Sc3Ni4Ge2Si2 [Immm]; r2SCAN meta-GGA; r²SCAN fraction of the positive part of CTE(300 K) compensated by modes with γi < 0: 0.00 %; r2SCAN full-QHA average linear CTE at 300 K: 10.9 ppm/°C; absolute deviation of the average CLTE at 300 K from 21 × 10⁻⁶/K, calculated with r²SCAN: 10.6 ppm/°C